zinc-blende ZnS in F-43m, Fe on Zn's site; HSE06 (remark: this method missed its lab check on levels); ZPL (e⁻ capture at q = +1): 2.71 eV; relaxation energy for electron capture in charge state +1: 0.34 eV; average phonon energy ⟨ħω⟩ for electron trapping at a defect of charge +1: 38 meV; lower bound on the electron–phonon coupling strength (Huang–Rhys S) for electron capture at defect charge +1: 9.0; classical electron capture barrier ΔE$_b$ (initial charge +1): 4.09 eV; peak photon energy emitted if electron capture by the +1 charge state is radiative: 2.37 eV